{"compound": "In₂ScY₃N₆", "space_group": "Pmmm", "method": "hybrid DFT (HSE06)", "hole mass (harmonic mean over directions) [m_e]": 0.406}
{"compound": "MoTa₃", "space_group": "P2₁/m", "method": "mBEEF", "density of states within about 0.2 eV of the Fermi level [states/eV per atom]": 0.899}
{"compound": "Bi₂Ba₅P", "space_group": "P1̄", "system": "substitutional C impurity at the P site, 1 of 4 replaced", "method": "DFT (r2SCAN)", "density of states within about 0.4 eV of the Fermi level [states/eV per atom]": 0.532}
{"compound": "CuLuO₃", "space_group": "Pnma", "method": "hybrid DFT (HSE06)", "computed widest gap near the Fermi level [eV]": 1.707, "computed gap between filled and empty levels [eV]": 1.707}
{"compound": "Al₂Ti(001) surface", "space_group": "I4₁/amd", "system": "d_slab = 12.1 Å", "method": "WC", "work function [eV]": 4.3}
{"compound": "GaCu₂Ni₃(100) surface", "space_group": "Cmmm", "system": "d_slab = 7.3 Å", "method": "DFT (r2SCAN)", "work function [eV]": 4.8}
{"compound": "AuAgCu2", "space_group": "Pmmm", "system": "(110) surface, 6.6 Å film", "method": "DFT (r2SCAN)", "surface energy [J/m²]": 1.1}
{"compound": "Rh₃MnZr₄(110) surface", "space_group": "P4/mmm", "system": "d_slab = 11.4 Å", "method": "DFT (r2SCAN)", "work function [eV]": 3.8}
{"compound": "Sn₂NiSr", "space_group": "P2₁/m", "method": "DFT (r2SCAN)", "volume [Å³ per atom]": 24}
{"compound": "GaSBr", "space_group": "Pmn2₁", "method": "PBEsol+D3(BJ)", "electron effective mass [electron masses]": 0.32}
{"compound": "Rh₄WMg₃(100) surface", "space_group": "I4/mmm", "system": "d_slab = 6.5 Å", "method": "DFT (r2SCAN)", "mean distance to the nearest neighbour [Å]": 2.580, "distance between the film's outermost nuclei [Å]": 4.820, "shortest distance between two atoms [Å]": 2.501}
{"compound": "ordered Ga₀.₈Al₀.₂Sb", "space_group": "I4̄m2", "method": "hybrid DFT (HSE06)", "formation energy [eV per atom]": -0.3}